r2SCAN+U gives MnAl2TeO8 (space group Cmmm) (at 300 K) a median mean free path of heat carriers of 85 nm, a thermal-conductivity-weighted median phonon group velocity of 4.7 km/s and a median phonon scattering time for heat-carrying modes of 16 ps.

r²SCAN predicts that rhombohedral Hf1 Rh2 Sb2 Zr1 (space group #160) (at 600 K) has a median mean free path of heat carriers of 25 nm, a thermal-conductivity-weighted median phonon group velocity of 2.5 km/s and a median phonon scattering time for heat-carrying modes of 8.7 ps.